First-principles data

HSE06 predicts that the point defect P(Hf) in monoclinic hafnium dioxide [P21/c] (charge -1, P relaxed off the site) has a closest P···O contact distance among O atoms adjacent to P or to its site before relaxation of 1.63 Å, a stretching constant k(P–O) for the nearest O among atoms neighboring P or its starting site of 17.1 eV/Å², a 2nd shortest P–O distance, counting neighbors of P and of its unrelaxed position of 1.64 Å, a P–O stretching force constant for the 2nd nearest O atom among the neighbors of P and of its initial site of 15.5 eV/Å², a phosphorus–oxygen separation (3rd closest O atom neighbouring P or its initial position) of 1.68 Å and a radial force constant for the 3rd shortest P–O contact (counting O atoms neighbouring P or its unrelaxed site) of 13.2 eV/Å².

r2SCAN predicts that interstitial P in alpha-Al2O3 [R-3c] (charge +3) has a P-O bond length (3 nearest O atoms) of 1.59 Å, a P–O bond-stretching stiffness for each of the 3 O atoms closest to P of 24.9 eV/Å², a shortest P–Al interatomic distance of 2.22 Å and a bond-stretching force constant k between P and its nearest Al neighbor of 16.5 eV/Å².

HSE06 predicts that the point defect P(Ga) in α-gallia [R-3c] (neutral) has a P-O bond length (3 nearest O atoms) of 1.68 Å, a P–O bond-stretching stiffness for each of the 3 O atoms closest to P of 11.0 eV/Å², a 4th to 6th shortest P–O interatomic distance of 2.55 Å and a bond-stretching force constant k between P and its 4th through 6th closest O atoms of 1.0 eV/Å².